When monoclinic BeAlSiO₄(OH) (P2₁/c) is calculated with PBE+D3, the shear modulus (isotropic average) is 93.0 GPa, the isotropic modulus of elasticity E is 230 GPa, the isotropic Poisson ratio ν is 0.238, the single-crystal elastic constant C11 is 274 GPa, the single-crystal elastic constant C12 is 81.4 GPa and the single-crystal elastic constant C13 is 97.4 GPa.